Computed values

PBEsol on HSE06 geometries predicts that a N vacancy (V(N)) in wurtzite gallium nitride [P6_3mc, hexagonal] (charge 0, spin 1/2, about Cs symmetry, nucleus: Ga with 4 N at 1.94 to 1.95 Å, 5.57 Å from the atom with the most spin, mean of 4 alike) (remark: the sign means little, as η is near 1) has a quadrupole coupling eQVzz/h of ⁶⁹Ga of -2.06 MHz.